Computed values

a near-interface V_Si in the HfO2/SiO2/Si(110) gate stack (4.4 Å into the Si from interface 4, the lower (110) face of Si against SiO2, at a site bonded to 4 Si) was studied in HISS (remark: one site in one model; one charge is only metastable; the same calculation in HSE06 missed its lab check), where its ε(+2/+1) − E_VBM, Si equals -0.33 eV and its ε(-1/-2) − E_VBM, Si equals 1.50 eV.
Within DFT (r2SCAN), a regular Si-Si bond with added H and NH2 near the interface of nitrided SiO2 on Si(001) (1.2 Å into the Si from interface 1) (remark: one site in one model; a metastable level in HSE06; a lower structure may be missing; the same calculation in HSE06 missed its lab check) is found to have an ε(+2/+1) − E_VBM, Si of 0.00 eV.